When Al3Ga3N3P2As (space group Pm) ((1,1) superlattice) is calculated with MS-PBEl, the density of states within about 0.4 eV of the Fermi energy is 0.029 states/eV per atom.
We ran mBJ on Be8CoIrAl2 (space group P-4m2) (1 + 1 superlattice) (remark: doubtful) and found that its conduction-band effective mass is 0.22 m₀.
We ran PET-MAD-S 1.6 (machine-learned potential) on VMoWSi3C6 (space group P3m1) ((1,1) superlattice) and found that its formation enthalpy is 0.08 eV/atom.
When Heusler Co2MnSi is calculated with DFT (PBEsol), the net magnetization is 1.25 Bohr magnetons per atom. As measured, Co2MnSi (Fm-3m) has a saturation moment per atom of 1.24 μB (bulk).
When CuCNSe (space group P6_3mc) is calculated with MACE-MPA-0 (machine-learned potential), the highest zone-center phonon frequency of the computed cell is 2206 cm⁻¹.
When a two-dimensional crystal of VSe2H (bilayer, parallel stacking, Se over V) is calculated with HSE06+D3, the conduction band minimum below the vacuum level is 4.08 eV.
When a sheet of Ge2SeTe (two layers, turned 180°, Se over Te) is calculated with mTASK (remark: doubtful: so small a gap may close between the k-points), the calculated band-gap energy is 0.03 eV.
When AlVO4 (space group Fd-3m) is calculated with HSE06 hybrid DFT, the mean atomic volume is 10.9 Å³/atom.
We ran r2SCAN-L on PuSn2 (space group P6/mmm) (remark: doubtful: it includes the strain energy of another functional's geometry) and found that its formation enthalpy is -0.35 eV/atom.
We ran DFT (PBEsol) on Li2SiS3 (space group Cc) (remark: doubtful) and found that its reciprocal of the direction-averaged inverse hole effective mass is 1.983 m₀.
When Zr2Co2Ni (space group Immm) is calculated with PET-OMat-S (machine-learned potential), the mean atomic volume is 15.1 Å³/atom.
When Mg2RuAg (space group P4/mmm) is calculated with r2SCAN meta-GGA, the mass per unit volume is 6.653 g/cm³, the mean nearest-neighbor separation is 2.763 Å, the cell length a is 4.318 Å, the cell parameter along the c axis is 3.448 Å and the average distance between Ag and its 12 nearest neighbours is 2.860 Å.
We ran DFT (PBEsol) on KGdSeS (space group P2/m) and found that its average distance between K and its 6 nearest neighbours is 3.230 Å.
We ran HSE12 on ZrMoMgC (space group P6_3mc) and found that its density of states within about 0.4 eV of the Fermi energy is 0.497 states/eV per atom.
When WBC (space group P2/m) ((1,1) superlattice) is calculated with DFT (PBEsol), the formation enthalpy is 0.03 eV/atom.
When BeGa2Te4 (space group I-4) is calculated with BEEF-vdW, the calculated band-gap energy is 0.93 eV.